Calculated properties

CuAu-ordered In0.5Ga0.5P by DFT-r2SCAN → electron effective mass m_n* (density of states) 0.12 m0, electron effective density of states (Nc) at room temperature 9.8e+17 per cm³, energy separation to the next conduction band 0.56 eV, effective mass of a hole (m*_h) 0.39 m0, valence-band density-of-states effective mass 0.90 m0, VB effective density of states at room temperature 2.1e+19 per cm³
AgAu5Zn8 (I-4, no. 82) by DFT-r2SCAN → Ag 4d orbital occupancy per atom 9.9, DOS-weighted average of E − E_F over occupied Ag 4d states -4.89 eV, Au 5d orbital occupancy per atom 9.8, DOS-weighted average of E − E_F over occupied Au 5d states -5.12 eV, Zn 3d orbital occupancy per atom 10, DOS-weighted average of E − E_F over occupied Zn 3d states -7.77 eV
Ba3Gd4O9 (R32, no. 155) by DFT-r2SCAN → net magnetization 0.0 μ_B/atom
Sr2CrO4Cl (Pbcm, no. 57) by r2SCAN+U → volume 17 Å³/atom
YSc5Al6 (Immm) by DFT-r2SCAN (remark: metallic, and in good metals electrons carry most of the heat) → Pugh's ratio B/G 1.83, longitudinal speed of sound 6.39 km/s, transverse acoustic velocity 3.59 km/s, average sound speed v_avg 4.00 km/s, Debye temperature 440 K, minimum lattice thermal conductivity 1.0 W/(m·K)
ScTiP (P4/nmm, no. 129) by DFT-r2SCAN → interband contribution to ε_2 at 3 eV 13, interband contribution to ε_2 at 5 eV 6.6
parkerite-type Ni3Bi2Se2 by DFT-r2SCAN → bulk modulus K 65 GPa
RbSr2F6 (Fmmm) by DFT-r2SCAN → heat of formation -3.4 eV per atom
CsNa2I3 (Immm, no. 71) by r2SCAN+rVV10 → first-neighbor distance r(Na–I) 3.08 Å, first-neighbor distance r(Cs–I) 3.93 Å
Ni2CuBi4 (Cmcm, no. 63) by r2SCAN+rVV10 → V_zz(Cu) -6.44 ×10²¹ V/m², copper electric field gradient (EFG) asymmetry parameter 0.12, Cu NQCC (absolute value) 34.2 MHz, highest zero-field quadrupole resonance frequency of the Cu nuclei 17.2 MHz
Ba3O2S (P-3m1, no. 164) by DFT-r2SCAN → m_n* parallel to the (001) plane 0.49 m0, electron m* (∥ c) 0.53 m0
CaZnSn (P63mc, no. 186) by DFT-r2SCAN → elastic modulus c11 116 GPa, elastic modulus c12 36.4 GPa, elastic modulus c13 26.9 GPa, elastic modulus c33 71.8 GPa, elastic modulus c44 50.5 GPa